Computed values

Compound & Functional & Si-N internuclear distance to the outgoing ligand in the undissociated reactant [Å] & Total WMBO to the leaving ligand & Relaxed force constant (1/compliance constant) of the scissile bond [N/m] & net charge on the dissociating ligand in the undissociated reactant from Bader analysis [e] & Vertical electronic dissociation energy (unrelaxed fragments) [kJ mol⁻¹] \\
\hline
gas-phase reaction Si(NMe2)4 → Si(NMe2)3 + NMe2 & PBE0-D3(BJ) & 1.720 & 0.81 & 415 & -0.79 & 413 \\